Calculations on zinc-blende CdS in F-43m (-2% uniaxial strain along [001]) with PET-OMAD-S (machine-learned potential) yield an E(ε) − E(0) of 0.732 meV atom⁻¹ and a uniaxial normal stress (compression negative) of -0.471 GPa. With vdW-DF-cx, we obtain for MgS3Zn2 in I-4m2, #119 (+1.5% shear strain between [001] and [110]) an E(ε) − E(0) of 0.488 meV atom⁻¹ and a shear stress σ_s of 0.528 GPa. With r²SCAN, we obtain for BiCsF6Rb2 in R3, #146 (+1% biaxial strain in the (0001) plane, other dimensions held) an E(ε) − E(0) of 1.039 meV atom⁻¹ and an average in-plane stress (tensile positive) of 0.697 GPa. With r2SCAN+D3(BJ)-ATM, we obtain for CdIn4P4Se in R3m, #160 (+3.6% shear strain between [1-100] and [11-20]) an E(ε) − E(0) of 3.560 meV atom⁻¹ and a shear stress σ_s of 1.217 GPa.